DFT results

At the HISS level, a Si-site vacancy close to the interface of a HfO2/SiO2 bilayer on Si(110) (4.4 Å inside the Si from Si/SiO2 interface 1 (top (110) face of Si), site with 4 bonds to Si) (remark: one site in one model; one charge is only metastable; a nearby site is lower; a lower state of another sort isn't counted; the same calculation in HSE06 missed its lab check) shows a trap energy ET − EV for the +2/+1 transition, referenced to the Si valence band of -0.07 eV.
At the hybrid DFT (HSE06) level, a Si vacancy near the interface of Si3N4 on Si(111) (0.7 Å into the Si from interface 1, at a site bonded to 1 N + 3 Si) (remark: one site in one model; a nearby site is lower; a lower state of another sort isn't counted; this method missed its lab check) shows a trap energy ET − EV for the 0/-1 transition, referenced to the Si valence band of 0.79 eV, a (0/-1) charge transition level below the CBM of Si of 0.34 eV, an Et − Ev (0/-1), a-Si3N4 of 2.28 eV and a separation between the amorphous Si3N4 conduction-band edge and the 0/-1 trap level, EC − Et of 2.17 eV.
According to DFT (r2SCAN), a Si vacancy with added H near the interface of SiO2 on Si(001) (model 3) (3.4 Å into the Si from interface 1) (remark: one site in one model; includes a wider rearrangement of the stack; its rebonding leaves an atom further out short of a bond; the same calculation in HSE06 missed its lab check) has a trap energy ET − EV for the 0/-1 transition, referenced to the Si valence band of 0.47 eV.
According to hybrid DFT (HSE06), a regular Si-Si bond with added H and F near the interface of Si4O5N2 on Si(001) (1.0 Å from interface 1 on the Si side) (remark: one site in one model; a metastable level; its rebonding leaves an atom further out short of a bond; the defect moves or rebonds away from this site; this method missed its lab check) has a trap energy ET − EV for the +2/+1 transition, referenced to the Si valence band of 0.66 eV.
At the TASK level, interstitial H near the interfaces of the Si(001)/SiO2/ZrO2 stack (0.7 Å into amorphous SiO2 from interface 2, the first SiO2/ZrO2 interface, bonded to 1 O at charge +1 and to 1 Si at charge -1) (remark: one site in one model; one charge is only metastable; includes a wider rearrangement of the stack; its depth differs with its charge; the same calculation in HSE06 missed its lab check) shows a trap energy ET − EV for the +1/-1 transition, referenced to the Si valence band of -0.34 eV.
At the DFT (r2SCAN) level, Hf_Si near the HfO2/Si(001) interface (2.7 Å into the Si from interface 2, the lower (001) face of Si against HfO2, at a site bonded to 4 Si) (remark: one site in one model; one charge is only metastable; not converged with the cell's size) shows a trap energy ET − EV for the +1/0 transition, referenced to the Si valence band of -0.21 eV and a trap energy ET − EV for the 0/-1 transition, referenced to the Si valence band of 1.04 eV.
At the hybrid DFT (HSE06) level, a Si vacancy near the interface of pseudomorphic Si0.5Ge0.5 on Si(001) (7.5 Å into the Si from interface 1, at a site bonded to 4 Si) (remark: one site in one model; one charge is only metastable; this method missed its lab check) shows a trap energy ET − EV for the +1/0 transition, referenced to the Si valence band of 0.15 eV and a (+1/0) charge transition level below the CBM of Si of 0.98 eV.
At the HISS level, an O vacancy near the interface of Al2O3/SiO2 on Si(001) (1.4 Å from the lower Si(001) interface (interface 4) into the amorphous SiO2, bonded to 2 Si atoms) (remark: one site in one model; includes a wider rearrangement of the stack; the same calculation in HSE06 missed its lab check) shows a trap energy ET − EV for the +2/0 transition, referenced to the Si valence band of 0.09 eV.
At the TASK level, interstitial H near the interface of Si2N2O on Si(001) (1.0 Å into the Si from interface 1, bonded to 1 Si at charge +1, bonded to 1 Si at charge -1) (remark: one site in one model; a metastable level in HSE06; its depth differs with its charge; the same calculation in HSE06 missed its lab check) shows a trap energy ET − EV for the 0/-1 transition, referenced to the Si valence band of 0.61 eV.
According to hybrid DFT (HSE06), an interstitial H atom near the interface of an Al2O3 layer on Si(001) (1.0 Å on the a-Al2O3 side of interface 2, the lower (001) face of Si, +1 state bonded to 1 O, -1 state bonded to 1 Si) (remark: one site in one model; one charge is only metastable; its rebonding leaves an atom further out short of a bond; this method missed its lab check) has a trap energy ET − EV for the +1/0 transition, referenced to the Si valence band of 2.19 eV, a (+1/0) charge transition level below the CBM of Si of -1.06 eV, an Et − Ev (+1/0), a-Al2O3 of 5.53 eV and a separation between the amorphous Al2O3 conduction-band edge and the +1/0 trap level, EC − Et of -0.10 eV.